GW (G0W0@HSE06) predicts that α-cristobalite silicon(IV) oxide [P4₁2₁2] has a theoretical E_g of 9.27 eV. Measurements on SiO2 (quartz, P3121) find a band gap of 9.0 eV (approximate).
WC predicts that KLaNb2O6 [I-42m] has a theoretical E_g of 0.00 eV.
DFT-r2SCAN gives Zn₆HgSe₇ [R3m] a theoretical E_g of 0.81 eV.
optB88-vdW gives Sn₆AuCu [R3̄] a theoretical E_g of 0.00 eV.
EV93 gives TaRbP₂O₈ [C2/m] (+1.5% uniaxial strain along [001], other dimensions held) a theoretical E_g of 3.71 eV.
HISS predicts that mercuric molybdate [C2/c] (on the lattice of MnMoO4) has a theoretical E_g of 3.36 eV.
DFT-r2SCAN gives Pb₄SnS₂Te₃ [I4mm] (-0.8% biaxial strain in the (001) plane) a theoretical E_g of 0.20 eV.
GW (G0W0@r2SCAN) gives K2TlPO4 [Imm2] a theoretical E_g of 5.84 eV.